1. GeSb2Te4 (R3m), Pd substituting for Ge, 1 in 7: vdW-DF-cx total spin magnetic moment of the cell 0.001 μB, max. atomic spin moment m$_s$ 0.000 μB
2. Ir3Ni5Si8 (Cm): HISS density of states within about 0.4 eV of the Fermi energy 0.127 states/eV per atom